Computed values

tetragonal NbMo<sub>2</sub>Pt (space group P4<sub>2</sub>/mmc, tetragonal), neutral Nb vacancy, 32-atom cell | r²SCAN | density of states N(E) averaged over approximately E<sub>F</sub> ± 0.4 eV 1.011 states/eV per atom
Nb3WSi2C6 (space group P3m1), Hf substituting for Nb (site 1 of 3), 1 in 9 | HSE (remark: doubtful: the average over energy may be far from the value at the Fermi level itself, and can even change the other way) | density of states N(E) averaged over approximately E<sub>F</sub> ± 0.4 eV 0.311 states/eV per atom
tetragonal Zr<sub>2</sub>PbO<sub>2</sub> (space group I4/mmm, tetragonal) | HSEsol | density of states N(E) averaged over approximately E<sub>F</sub> ± 0.4 eV 0.364 states/eV per atom
VRh6Al (space group P4/mmm), Ni substituting for Rh (site 2 of 2), 1 in 24 | AM05 | density of states N(E) averaged over approximately E<sub>F</sub> ± 0.4 eV 0.860 states/eV per atom
tetragonal TaRhCu<sub>2</sub> (space group I-4m2, tetragonal), neutral Cu vacancy (site 1 of 2), 36-atom cell | r²SCAN+SOC | density of states N(E) averaged over approximately E<sub>F</sub> ± 0.4 eV 0.477 states/eV per atom
hexagonal Ti<sub>2</sub>ZnN (space group P6<sub>3</sub>/mmc, hexagonal), Bi substituting for Ti, 6.25% Bi | OFR2 | density of states N(E) averaged over approximately E<sub>F</sub> ± 0.4 eV 0.479 states/eV per atom
monoclinic ordered Sc<sub>2</sub>As<sub>0.5</sub>Sb<sub>0.5</sub>Bi (space group P2/m, monoclinic) | DFT-LDA | density of states N(E) averaged over approximately E<sub>F</sub> ± 0.4 eV 0.259 states/eV per atom
o-MAX TiMo<sub>2</sub>AlC<sub>2</sub>, Re substituting for Mo, 1 in 16 | r²SCAN | density of states N(E) averaged over approximately E<sub>F</sub> ± 0.4 eV 0.431 states/eV per atom